{"compound": "LaPdCdCu", "space_group": "F-43m", "method": "DFT (PBE)", "electronic DOS in a window of about ±0.2 eV centered on the Fermi energy [states/eV per atom]": 0.532, "average v_F [10⁵ m/s]": 5.553}
{"compound": "RuCo3GeSi3", "space_group": "R3", "method": "DFT (PBEsol)", "electronic DOS in a window of about ±0.2 eV centered on the Fermi energy [states/eV per atom]": 0.600, "DOS spin polarization near E_F [%]": -42.70, "largest atomic spin magnetic moment [μB]": 0.273}
{"compound": "cubic NaMoN3", "space_group": "No. 221", "method": "r2SCAN+rVV10", "remark": "doubtful", "electronic DOS in a window of about ±0.2 eV centered on the Fermi energy [states/eV per atom]": 0.564}
{"compound": "monoclinic Au4InSn", "space_group": "No. 5", "system": "biaxially strained by +1.6% in the (001) plane, cell otherwise fixed", "method": "DFT (PBE)", "electronic DOS in a window of about ±0.2 eV centered on the Fermi energy [states/eV per atom]": 0.325}
{"compound": "tetragonal Sr2TiNbO6", "space_group": "No. 123", "system": "uniaxial [110] strain of +2.4%", "method": "LDA+U", "electronic DOS in a window of about ±0.2 eV centered on the Fermi energy [states/eV per atom]": 0.199}
{"compound": "body-centered cubic Ru", "method": "DFT (PBEsol)", "electronic DOS in a window of about ±0.2 eV centered on the Fermi energy [states/eV per atom]": 1.924, "average v_F [10⁵ m/s]": 3.733}
{"compound": "Tl-1201 (Ba2CuTlO5)", "method": "AM05+U", "remark": "doubtful", "electronic DOS in a window of about ±0.2 eV centered on the Fermi energy [states/eV per atom]": 0.628}
{"compound": "cubic Y3ScCu4", "space_group": "No. 229", "system": "-0.5% (111) biaxial strain", "method": "DFT (PBE)", "electronic DOS in a window of about ±0.2 eV centered on the Fermi energy [states/eV per atom]": 0.656, "strain energy [meV atom⁻¹]": 0.432, "direction-averaged in-plane stress σ_ip (positive for tension) [GPa]": -0.701}